Computed values

crystal & space group & system & functional & result \\
\hline
ZnBaO2 & No. 152 & point defect V_O & the study of a defect (r2SCAN, against HSE06's band edges) & E_f(defect) at E_F = (E_V + E_C)/2 for the most favorable chemical potentials 0.90 eV \\
K2NiF4-type Ca2SiO4 & - & point defect N_O & the study of a defect (r2SCAN, against HSE06's band edges) & E_f(defect) at E_F = (E_V + E_C)/2 for the most favorable chemical potentials 1.18 eV \\
PdLi2H6 & No. 225 & point defect H_i & the study of a defect (r2SCAN, against HSE06's band edges) & E_f(defect) at E_F = (E_V + E_C)/2 for the most favorable chemical potentials 0.25 eV \\
InAgBa2Te4 & No. 121 & point defect H_i & the study of a defect (r2SCAN, against HSE06's band edges) & E_f(defect) at E_F = (E_V + E_C)/2 for the most favorable chemical potentials 1.55 eV; formation energy of H_i⁺ at the VBM 0.68 eV \\
Li2SiS3 & No. 36 & point defect P_S & the study of a defect (r2SCAN+rVV10, against HSE06's band edges) & E_f(defect) at E_F = (E_V + E_C)/2 for the most favorable chemical potentials 0.95 eV \\
chalcopyrite AlCuS2 & - & point defect P_S & the study of a defect (r2SCAN+rVV10, against HSE06's band edges) & E_f(defect) at E_F = (E_V + E_C)/2 for the most favorable chemical potentials 0.65 eV \\
ScNaSe2 & No. 166 & point defect H_i & the study of a defect (r2SCAN+rVV10, against HSE06's band edges) & E_f(defect) at E_F = (E_V + E_C)/2 for the most favorable chemical potentials 2.01 eV \\
HfNa2Cl6 & No. 14 & point defect S_Cl & the study of a defect (r2SCAN+rVV10, against HSE06's band edges) & E_f(defect) at E_F = (E_V + E_C)/2 for the most favorable chemical potentials 1.31 eV \\
ScLaS3 & No. 62 & point defect P_S & the study of a defect (r2SCAN+rVV10, against HSE06's band edges) & E_f(defect) at E_F = (E_V + E_C)/2 for the most favorable chemical potentials 1.15 eV; peak emission energy E_em 0.41 eV; classical barrier for nonradiative carrier capture 0.04 eV \\
Ta3AgO8 & No. 15 & point defect N_O & the study of a defect (r2SCAN, against HSE06's band edges) & E_f(defect) at E_F = (E_V + E_C)/2 for the most favorable chemical potentials 3.85 eV \\
TmCsS2 & No. 194 & point defect H_i & the study of a defect (r2SCAN+rVV10, against HSE06's band edges) & E_f(defect) at E_F = (E_V + E_C)/2 for the most favorable chemical potentials 1.56 eV \\
BPSe2S2 & No. 81 & point defect Be_B & the study of a defect (r2SCAN+rVV10, against HSE06's band edges, with one trapped carrier's self-interaction removed) & E_f(defect) at E_F = (E_V + E_C)/2 for the most favorable chemical potentials 0.31 eV \\